Simulation summary

Calculations on BaSbAs in P21/m, #11 (ε = +1% along [001], all other strain components zero) with r2SCAN (remark: doubtful) yield a density of states within about 0.2 eV of the Fermi level of 0.293 states/eV per atom.